Simulation summary

V3Mn4Ga [Pmmm]
functional: rVV10
remark: doubtful
average volume per atom: 12.2 Å³/atom

Ce2S2Te [I4/mmm]
functional: r2SCAN+SOC
computed band-gap energy: 0.00 eV

Ba4ZnAg2Al [Cm]
functional: r2SCAN
average volume per atom: 36.3 Å³/atom

KNiSbBr2Cl4 [C2]
functional: HSE06
density ρ: 3.103 g/cm^3
mean distance to the closest neighbouring atom: 2.574 Å
a-axis lattice constant: 6.829 Å
b: 11.53 Å
lattice parameter c: 7.099 Å
lattice parameter β (conventional cell): 93.52 °

Li4CdN2 [C2/m], -1.2% biaxial strain in the (0001) plane
functional: r2SCAN
a-axis lattice constant: 6.152 Å
b: 3.551 Å
lattice parameter c: 7.169 Å
density ρ: 3.721 g/cm^3
mean distance to the closest neighbouring atom: 2.043 Å
shortest Li–neighbor distance in the first coordination shell: 2.024 Å

Mg2Co2Ga3 [C2/m]
functional: PBEsol
average DOS within approximately ±0.2 eV of the Fermi level: 0.580 states/eV per atom

Al5Sb3Te3 [Pmm2], +1% biaxial strain in the (001) plane
functional: WC
computed minimum vertical band gap: 0.738 eV

C14H14N4O4 [P-1]
functional: HSEsol
computed minimum vertical band gap: 3.151 eV

HgMn3Se3Te [P3m1]
functional: HSE06
remark: not the ground state
total magnetic moment per atom: 1.88 μ_B/atom

Ti4O5 [I4/m], -2% biaxial strain in the (001) plane
functional: SevenNet-0 (machine-learned potential)
average volume per atom: 10.0 Å³/atom

scheelite SrWO4 [I41/a], +1.5% shear strain between [001] and [100]
functional: r2SCAN
electron band mass: 3.01 m0

V3Al [P4/mmm]
functional: SOGGA
average DOS within approximately ±0.2 eV of the Fermi level: 0.881 states/eV per atom
⟨vF⟩: 2.220 10⁵ m/s
energy relative to the P63/mmc phase: -69.42 meV atom⁻¹